Computed values

Calculations on the complex formed by a H interstitial defect and a Ti atom occupying a Hf lattice site in monoclinic hafnium oxide (total magnetic moment 0 μB for q = -1 and 1 μB for q = -2, metastable configuration at q = -2) with HISS (remark: one charge is never the lowest (negative U); the pair isn't bound at some charges; one vibration describes it poorly; the host also self-traps holes; such values missed their lab check) yield an emission width at 0 K (hole capture at charge -2) of 0.39 eV.